We ran PBEsol on Ru2W3Ta in Cmm2 and found that its lowest zone-center optical phonon frequency (negative if imaginary) is -144.5 cm^-1.

We ran HSE06 on ordered BaGa0.5Al0.5 in R3m (biaxial ε∥ = +1.5%, (0001) plane) and found that its lowest zone-center optical phonon frequency (negative if imaginary) is 52.56 cm^-1.

When Zn4AgInLa6 in I4/mmm (under uniaxial strain of +2.4% in the [001] direction) is calculated with PBEsol, the lowest zone-center optical phonon frequency (negative if imaginary) is 27.81 cm^-1.

When SnAg2CuAu2 in R3m is calculated with PET-MAD-S 1.6 (machine-learned potential), the lowest zone-center optical phonon frequency (negative if imaginary) is 18.39 cm^-1.

When CuPtSn8 in C222 is calculated with PBEsol, the lowest zone-center optical phonon frequency (negative if imaginary) is 39.23 cm^-1.

We ran PBEsol on LiSrN in P42/mmc and found that its lowest zone-center optical phonon frequency (negative if imaginary) is 119.0 cm^-1, its mean κ_lat (T = 300 K) is 10.99 W/(m·K), its lattice thermal conductivity perpendicular to the c axis at room temperature is 12.91 W/(m·K), its c-axis phonon thermal conductivity κph at room temperature is 7.160 W/(m·K) and its mean phonon thermal conductivity κph at room temperature, excluding phonon-isotope scattering is 11.17 W/(m·K).

When Zn2MgO3 in I-4m2 (external pressure of 5 GPa) is calculated with PBEsol, the lowest zone-center optical phonon frequency (negative if imaginary) is 113.4 cm^-1.

In experiments on unstrained C (diamond, Fd-3m), the electronic permittivity is 5.7 (from n squared) and the refractive index is 2.42 (at 514.5 nm). When C in Fd-3m (+3.38% shear, axes [001] and [110]) is calculated with r2SCAN+D3(BJ)-ATM, the lowest zone-center optical phonon frequency (negative if imaginary) is 1281 cm^-1, the average electronic part of the relative permittivity is 5.804 and the directionally averaged long-wavelength refractive index is 2.409.